DFT results

α-O$_{3}$SiSr (C2/c), B$_{\mathrm{Si}}$ defect (site 1 of 2), 1 of 6 replaced; LDA; calculated largest energy gap near the Fermi level: 3.981 eV; calculated energy gap between occupied and unoccupied states: 0.376 eV
CdHg$_{5}$STe$_{5}$ (Cm), V$_{\mathrm{Te}}$[0] defect (site 3 of 5), 36-atom simulation cell; HSE03; calculated largest energy gap near the Fermi level: 0.408 eV; calculated energy gap between occupied and unoccupied states: 0.408 eV
thortveitite-type Sc2Ge2O7 (C2/m), Li substituting for Ge, 1 in 6; HSE06; calculated largest energy gap near the Fermi level: 3.139 eV; calculated energy gap between occupied and unoccupied states: 2.510 eV; M$_{tot}$ per cell: 3 μB; largest local spin magnetic moment μ$_{spin}$: 0.832 μB
Al$_{12}$As$_{2}$GeP$_{7}$Sb$_{2}$ (P1), pair in the middle configuration; LDA; calculated largest energy gap near the Fermi level: 0.525 eV; calculated energy gap between occupied and unoccupied states: 0.000 eV